Simulation summary

crystal & space group & method & DOS near EF (about ±0.4 eV) [states/eV per atom] \\
\hline
Zr6N5 & C2/m & GGA-PBEsol & 0.363 \\